Simulation summary

Compound  Symmetry  Method  Remark  Bulk modulus [GPa]
cubic Cs<sub>3</sub>SO<sub>4</sub>H  P-43m  vdW-DF2  -  29
monoclinic Ni<sub>2</sub>CuPt<sub>3</sub>Nb<sub>6</sub>  C2/m  PET-OMat-S (machine-learned potential)  -  193
SrMgLa2  Pmm2  PBEsol  -  23
tetragonal InIr<sub>2</sub>Ti  I4/mmm  PET-OMAD-S (machine-learned potential)  -  220
CsRbZn2As2  P-3m1  PET-OMat-S (machine-learned potential)  -  27
orthorhombic AgNb<sub>5</sub>  Cmmm  PBEsol  -  178
monoclinic Ga<sub>5</sub>PSb<sub>4</sub>  Cm  PET-OMAD-S (machine-learned potential)  -  53
TiNbWRu  Pmmm  MACE-MPA-0 (machine-learned potential)  -  229
cubic Al<sub>8</sub>Hg<sub>3</sub>Cu  Pm-3m  HSE06  -  79
monoclinic Sr<sub>4</sub>AsSbBr<sub>2</sub>  P2/m  PET-OMat-S (machine-learned potential)  -  24
rhombohedral MgCs<sub>2</sub>C<sub>2</sub>O<sub>6</sub>  R-3m  PBEsol  doubtful: it relaxed to a cell whose proportions differ from the given one's by over 8%  26
In3AsO4  P63  r2SCAN  -  15
Zr3MoIn2C2  P3m1  PBEsol  -  141
HfTiSb  P4/nmm  PBEsol  -  132
tetragonal MoNb<sub>5</sub>  P4/mmm  HSE06  -  197
monoclinic ZnCu<sub>2</sub>GeSe<sub>3</sub>Te  Cm  PET-OMat-S (machine-learned potential)  -  56